{"formula": "GeSi5N8", "sg": "I-4", "case": "O substituting for N (next to 1 Ge and 2 Si), 1 in 16", "xc": "DFT (PBEsol)", "remark": "doubtful: it includes the strain energy of another functional's geometry", "substitution energy [eV]": -0.25}
{"formula": "GaAlO3 (gallium aluminum oxide)", "sg": "R-3, no. 148", "case": "(10-11) surface plane, t_film = 16.3 Å", "xc": "DFT-LDA", "remark": "doubtful: it includes the strain energy of another functional's geometry", "surface energy [J/m2]": 2.36}
{"formula": "InAlPSb", "sg": "R3m", "case": "neutral In vacancy, 28-atom cell, from the pure elements", "xc": "PW91", "remark": "doubtful: it includes the strain energy of another functional's geometry", "defect formation energy [eV]": 3.57}
{"formula": "FeCoNi intermetallic", "sg": "I4mm, no. 107", "case": "(100) surface plane, t_film = 3.7 Å", "xc": "DFT (PBEsol)", "surface energy [J/m2]": 2.78}